DFT results

orthorhombic Co3RhPt4 [Pmma, No. 51] was studied in r²SCAN, where its ΔE_f equals -0.10 eV per atom. trigonal RhSeCl [P3m1, No. 156] was studied in r2SCAN+rVV10, where its electron eff. mass (ab plane) equals 1.1 m0 and its electron effective mass m_e* along the c direction equals 1.1 m0. V3Ge [P4/mmm] was studied in r²SCAN, where its DOS at E_F equals 0.90 per eV per atom. Within r²SCAN, BaAgSn2 [Cmcm] is found to have an average partial charge on barium by Bader partitioning of 1.28 e, an average partial charge on silver by Bader partitioning of -0.53 e and an average partial charge on tin by Bader partitioning of -0.38 e. orthorhombic Fe5Zn3 [Cmmm, No. 65] was studied in r²SCAN, where its unscreened plasma frequency equals 5.15 eV, its rms band velocity at the Fermi level equals 4.95 ×10⁵ m/s, its ρ_0 × λ equals 11.5 ×10⁻¹⁶ Ω m², its ω_p,min equals 4.58 eV, its ħω_p (max) equals 5.51 eV and its resistivity–mean free path product along the best axis equals 9.72 ×10⁻¹⁶ Ω m². Within r²SCAN, tetragonal BaLa2CuS5 [I4/mcm, No. 140] is found to have an average Bader volume per Ba atom of 26.5 Å³, an average Bader volume per La atom of 20.1 Å³, an average Bader volume per Cu atom of 12.9 Å³ and an average Bader volume per S atom of 27.1 Å³. monoclinic Na3Li2ReO6 [C2/m, No. 12] was studied in r2SCAN with spin–orbit coupling, where its spin-splitting energy ΔE (VB) equals 0.00 meV, its spin-splitting parameter α of the valence band equals 0.00 eV Å, its energy separation of the spin-split conduction bands equals 0.00 meV and its spin-splitting coefficient α_CB equals 0.00 eV Å. hexagonal Zr6MnTe2 [P-62m, No. 189] was studied in r²SCAN, where its absolute local spin moment on Mn including SOC equals 2.79 μ_B and its spin contribution to the total magnetic moment with SOC equals 2.61 μB per formula unit. monoclinic Ta2MoSeS5 [Cm, No. 8] was studied in HSE, where its calculated E_gap equals 0.00 eV. Within r2SCAN+rVV10, triclinic C40H24N2Ni2O10 [P-1, No. 2] is found to have a net magnetization of 0.00 Bohr magnetons per atom. tetragonal SrMg2GaGe [I4mm, No. 107] was studied in r²SCAN, where its CIE 1976 lightness equals 78, its CIELAB a* (+ red, − green) equals 0.00, its CIE 1976 b* coordinate equals 8 and its chroma (C*_ab) equals 8. Within r²SCAN, orthorhombic CuGaRhO4 [Imma, No. 74] is found to have a calculated band gap of the insulating spin channel of 1.80 eV. Within r2SCAN with spin–orbit coupling, triclinic C18H14Br4N2O6 [P-1, No. 2] is found to have a bandgap (r2SCAN, SOC included) of 2.18 eV. Within HSE, triclinic C6H20CoN2O12 [P-1, No. 2] is found to have a calculated lowest direct bandgap of 4.86 eV. monoclinic SrSe3 [P2_1, No. 4] was studied in r2SCAN+rVV10, where its electron effective mass at 6° from the c axis equals 0.35 m0, its b-axis electron effective mass equals 0.52 m0 and its electron effective mass at 6° from the normal to the bc plane equals 0.58 m0. Within r2SCAN+rVV10, Sn3SbTe4 [I4/mmm] is found to have a hyperbolic window width of 0.00 eV and an average interband dielectric loss factor ε″ over the 800–2500 nm band of 65. monoclinic Ca2NiZn2 [C2/m, No. 12] was studied in r²SCAN, where its electric field gradient (EFG) V_zz at nickel nuclei equals -1.15 ×10²¹ V/m², its η_Q(Ni) equals 0.12, its abs(C_Q) for Ni equals 4.49 MHz and its highest Ni NQR frequency equals 2.25 MHz. monoclinic RbKSiS3 [C2/m, No. 12] was studied in r2SCAN+rVV10, where its DOS effective mass m_d* of the conduction band equals 1.1 m0, its effective conduction band density of states (300 K) equals 3e+19 per cm³, its spacing of the two lowest CBs equals 0.88 eV, its effective mass of holes equals 4.4 m0, its density of states effective mass of holes equals 4.1 m0 and its VB effective density of states at room temperature equals 2.1e+20 per cm³. Within r²SCAN, orthorhombic Sr3H5Cl [Cmcm, No. 63] is found to have an energy above the convex hull of 32 meV/atom, an energy of cohesion of 3.06 eV per atom and a mass density of 3.29 g/cm^3. Within r²SCAN, tetragonal Sc2MgPd4In [P4/mmm, No. 123] is found to have an unscreened plasma frequency of 5.54 eV, an rms band velocity at the Fermi level of 6.16 ×10⁵ m/s, a ρ_0 × λ of 10.4 ×10⁻¹⁶ Ω m², an ω_p,min of 5.41 eV, a ħω_p (max) of 5.60 eV and a resistivity–mean free path product along the best axis of 10.4 ×10⁻¹⁶ Ω m². Within r²SCAN, tetragonal Hf3CoRu2 [P4/mmm, No. 123] is found to have a minimum Hf–Co interatomic distance of 2.76 angstrom and a minimum Hf–Ru interatomic distance of 2.79 angstrom. rhombohedral Rb5K3H8 [R-3m, No. 166] was studied in r2SCAN+rVV10, where its energy above the convex hull equals 5 meV/atom, its energy of cohesion equals 1.89 eV per atom and its mass density equals 2.32 g/cm^3. Within r2SCAN+rVV10, monoclinic In2ZrBr2Cl4 [C2/m, No. 12] is found to have a m_h* (∥ b) of 0.60 m0, a hole band mass in a direction inclined at 13° to [001] of 0.93 m0 and an effective hole mass along a direction tilted 13° from the normal to the b–c plane of 1.4 m0. orthorhombic SrGeOSe2 [P2_12_12_1, No. 19] was studied in r²SCAN, where its electron effective mass equals 0.41 m0.